At the HSE06 with spin-orbit coupling level, LiBiTe<sub>2</sub> (P6<sub>3</sub>mc) shows an excess of the least direct gap over the band gap by HSE06 with spin-orbit coupling of 0.01 eV and a narrowing of HSE06's band gap by spin-orbit coupling of 1.09 eV.
According to HSE06 with spin-orbit coupling, La<sub>3</sub>Ti<sub>2</sub>N<sub>5</sub>I<sub>2</sub> (I4/mmm) has an excess of the least direct gap over the band gap by HSE06 with spin-orbit coupling of 0.00 eV and a narrowing of HSE06's band gap by spin-orbit coupling of 0.06 eV.
At the HSE06 with spin-orbit coupling level, ordered BaAs<sub>0.5</sub>P<sub>2.5</sub> (Cm) shows an excess of the least direct gap over the band gap by HSE06 with spin-orbit coupling of 0.10 eV and a narrowing of HSE06's band gap by spin-orbit coupling of 0.00 eV.
At the HSE06 with spin-orbit coupling level, Rb<sub>3</sub>Au<sub>3</sub>Sb<sub>2</sub> (R-3m) shows an excess of the least direct gap over the band gap by HSE06 with spin-orbit coupling of 0.11 eV and a narrowing of HSE06's band gap by spin-orbit coupling of 0.07 eV.
At the HSE06 with spin-orbit coupling level, TlAgS (Pnma) shows an excess of the least direct gap over the band gap by HSE06 with spin-orbit coupling of 0.00 eV and a narrowing of HSE06's band gap by spin-orbit coupling of 0.11 eV.
According to HSE06 with spin-orbit coupling, Pb2Bi4Sb2Te11 (R-3m) has an excess of the least direct gap over the band gap by HSE06 with spin-orbit coupling of 0.00 eV and a narrowing of HSE06's band gap by spin-orbit coupling of 0.60 eV.
According to HSE06 with spin-orbit coupling, MgAl2Te4 (I-4) has an excess of the least direct gap over the band gap by HSE06 with spin-orbit coupling of 0.04 eV and a narrowing of HSE06's band gap by spin-orbit coupling of 0.28 eV.
At the HSE06 with spin-orbit coupling level, K<sub>4</sub>Te<sub>2</sub>(CO<sub>3</sub>) (P-6m2) shows an excess of the least direct gap over the band gap by HSE06 with spin-orbit coupling of 0.00 eV and a narrowing of HSE06's band gap by spin-orbit coupling of 0.25 eV.
According to HSE06 with spin-orbit coupling, ZnIn<sub>2</sub>SnN<sub>4</sub> (I-42m) has an excess of the least direct gap over the band gap by HSE06 with spin-orbit coupling of 0.00 eV and a narrowing of HSE06's band gap by spin-orbit coupling of 0.00 eV.
According to HSE06 with spin-orbit coupling, Au2 K1 Rb1 Te2 (Pmma) has an excess of the least direct gap over the band gap by HSE06 with spin-orbit coupling of 0.00 eV and a narrowing of HSE06's band gap by spin-orbit coupling of 0.12 eV.
At the HSE06 with spin-orbit coupling level, TlBO3 (R-3c) shows an excess of the least direct gap over the band gap by HSE06 with spin-orbit coupling of 0.52 eV and a narrowing of HSE06's band gap by spin-orbit coupling of 0.00 eV.
At the HSE06 with spin-orbit coupling level, NaBi3O4Cl2 (Amm2) shows an excess of the least direct gap over the band gap by HSE06 with spin-orbit coupling of 0.44 eV and a narrowing of HSE06's band gap by spin-orbit coupling of 0.43 eV.
At the HSE06 with spin-orbit coupling level, ordered AsSe<sub>0.5</sub>S<sub>0.5</sub> (Pc) shows an excess of the least direct gap over the band gap by HSE06 with spin-orbit coupling of 0.05 eV and a narrowing of HSE06's band gap by spin-orbit coupling of 0.06 eV.
According to HSE06 with spin-orbit coupling, Li<sub>2</sub>SiAs<sub>2</sub> (I-42d) has an excess of the least direct gap over the band gap by HSE06 with spin-orbit coupling of 0.00 eV and a narrowing of HSE06's band gap by spin-orbit coupling of 0.02 eV.
At the HSE06 with spin-orbit coupling level, HgHfF<sub>6</sub> (P-31c) shows an excess of the least direct gap over the band gap by HSE06 with spin-orbit coupling of 0.00 eV and a narrowing of HSE06's band gap by spin-orbit coupling of 0.18 eV.
According to HSE06 with spin-orbit coupling, NbS<sub>4</sub> (Ibam) has an excess of the least direct gap over the band gap by HSE06 with spin-orbit coupling of 0.00 eV and a narrowing of HSE06's band gap by spin-orbit coupling of 0.00 eV.
At the HSE06 with spin-orbit coupling level, PbAl2S4 (Cccm) shows an excess of the least direct gap over the band gap by HSE06 with spin-orbit coupling of 0.00 eV and a narrowing of HSE06's band gap by spin-orbit coupling of 0.60 eV.
At the HSE06 with spin-orbit coupling level, barium selenate (BaSeO<sub>4</sub>) (Cmcm) shows an excess of the least direct gap over the band gap by HSE06 with spin-orbit coupling of 0.10 eV and a narrowing of HSE06's band gap by spin-orbit coupling of 0.00 eV.
At the HSE06 with spin-orbit coupling level, bismuth arsenate (BiAsO<sub>4</sub>) (I4<sub>1</sub>/a) shows an excess of the least direct gap over the band gap by HSE06 with spin-orbit coupling of 0.14 eV and a narrowing of HSE06's band gap by spin-orbit coupling of 0.56 eV.
According to HSE06 with spin-orbit coupling, Ra<sub>2</sub>BiTaO<sub>6</sub> (Fm-3m) has an excess of the least direct gap over the band gap by HSE06 with spin-orbit coupling of 0.00 eV and a narrowing of HSE06's band gap by spin-orbit coupling of 0.75 eV.
At the HSE06 with spin-orbit coupling level, PbCdS<sub>2</sub> (R-3m) shows an excess of the least direct gap over the band gap by HSE06 with spin-orbit coupling of 0.17 eV and a narrowing of HSE06's band gap by spin-orbit coupling of 0.15 eV.
According to HSE06 with spin-orbit coupling, Ba<sub>3</sub>SiTeS<sub>4</sub> (Pnma) has an excess of the least direct gap over the band gap by HSE06 with spin-orbit coupling of 0.00 eV and a narrowing of HSE06's band gap by spin-orbit coupling of 0.15 eV.
At the HSE06 with spin-orbit coupling level, ordered Cs<sub>2</sub>SbI<sub>1.5</sub>Cl<sub>4.5</sub> (P4mm) shows an excess of the least direct gap over the band gap by HSE06 with spin-orbit coupling of 0.09 eV and a narrowing of HSE06's band gap by spin-orbit coupling of 0.03 eV.
At the HSE06 with spin-orbit coupling level, Ca2AuSb (Fm-3m) shows an excess of the least direct gap over the band gap by HSE06 with spin-orbit coupling of 0.00 eV and a narrowing of HSE06's band gap by spin-orbit coupling of 0.25 eV.
According to HSE06 with spin-orbit coupling, Pt<sub>3</sub>BrCl<sub>5</sub> (P1) has an excess of the least direct gap over the band gap by HSE06 with spin-orbit coupling of 0.29 eV and a narrowing of HSE06's band gap by spin-orbit coupling of 0.03 eV.
According to HSE06 with spin-orbit coupling, TlHgCl3 (Pnma) has an excess of the least direct gap over the band gap by HSE06 with spin-orbit coupling of 0.00 eV and a narrowing of HSE06's band gap by spin-orbit coupling of 0.04 eV.
According to HSE06 with spin-orbit coupling, rock-salt SnSe (Fm-3m) has an excess of the least direct gap over the band gap by HSE06 with spin-orbit coupling of 0.01 eV and a narrowing of HSE06's band gap by spin-orbit coupling of -0.20 eV.
At the HSE06 with spin-orbit coupling level, zinc arsenide (Zn<sub>3</sub>As<sub>2</sub>) (I-42d) shows an excess of the least direct gap over the band gap by HSE06 with spin-orbit coupling of 0.89 eV and a narrowing of HSE06's band gap by spin-orbit coupling of 0.10 eV.
According to HSE06 with spin-orbit coupling, IrSbP (P2<sub>1</sub>/c) has an excess of the least direct gap over the band gap by HSE06 with spin-orbit coupling of 0.02 eV and a narrowing of HSE06's band gap by spin-orbit coupling of 0.07 eV.
At the HSE06 with spin-orbit coupling level, zinc telluride (ZnTe) shows an excess of the least direct gap over the band gap by HSE06 with spin-orbit coupling of 0.00 eV and a narrowing of HSE06's band gap by spin-orbit coupling of 0.31 eV.
At the HSE06 with spin-orbit coupling level, LiSrN (P42/mmc) shows an excess of the least direct gap over the band gap by HSE06 with spin-orbit coupling of 0.59 eV and a narrowing of HSE06's band gap by spin-orbit coupling of 0.00 eV.
At the HSE06 with spin-orbit coupling level, Au<sub>2</sub>P<sub>5</sub> (C2/m) shows an excess of the least direct gap over the band gap by HSE06 with spin-orbit coupling of 0.49 eV and a narrowing of HSE06's band gap by spin-orbit coupling of 0.18 eV.